Calculated properties

- SnAs (tin arsenide) (C2/m, no. 12), without spin polarization: r2SCAN+rVV10 calculated least direct gap 0.28 eV
- Sr3CaH6F2 (Pm): r2SCAN net magnetic moment 0.0 μB per atom
- Ra₆Bi₂O₁₁ (radium bismuth oxide) (P1, no. 1): HSE06 calculated least direct gap 3.00 eV
- CrNbRuSe₆ (chromium niobium ruthenium selenide) (P1, no. 1): r2SCAN+rVV10 (remark: the magnetic order is undecided) largest atomic moment 2.69 μB, magnetisation 0.00 T, size of the spin polarisation at Fermi level 0.00 %, lead of parallel spins over the best other order -2 meV per magnetic atom
- intermetallic ZrVZn (P4mm, no. 99): r2SCAN largest atomic moment 1.56 μB, magnetisation 0.00 T, size of the spin polarisation at Fermi level 0.00 %
- CaFeIn₃O₄ (calcium iron indium oxide) (R-3m, no. 166): r2SCAN formation energy -1.6 eV per atom
- W₂Tc₂H₃ (tungsten technetium hydride) (Pbam, no. 55): r2SCAN volume 9 Å³ per atom
- intermetallic W₅RuCd (P4/nmm, no. 129): r2SCAN volume 16 Å³ per atom
- Mg5Ru8Sb3 (Pm-3m), no spin: r2SCAN+rVV10 density 8.89 g/cm³, cohesive energy 4.55 eV/atom, states at Fermi level 0.91 per eV per atom
- Rb₂LiSc₃S₆ (rubidium lithium scandium sulfide) (P-3m1, no. 164): r2SCAN+rVV10 calculated band gap 2.0 eV
- CuOHBr (I4/mmm, no. 139): r2SCAN+rVV10 (remark: the magnetic order is undecided) largest atomic moment 0.46 μB, magnetisation 0.18 T, size of the spin polarisation at Fermi level 53 %, lead of parallel spins over the best other order 9 meV per magnetic atom
- Li4O(O2) (Pm): r2SCAN calculated band gap 3.0 eV
- Cd2Zn5Fe2S10 (Pma2): r2SCAN+rVV10 shear modulus 24 GPa, Young's modulus 63 GPa
- Zr₅TiN₂ (zirconium titanium nitride) (Pmma, no. 51): r2SCAN formation energy -1.0 eV per atom
- ZrSe₂ (zirconium selenide) (Fd-3m, no. 227), without spin polarization: r2SCAN+rVV10 formation energy -1.6 eV per atom
- intermetallic La₄Co₄Tl (Cmc2₁, no. 36): r2SCAN volume 24 Å³ per atom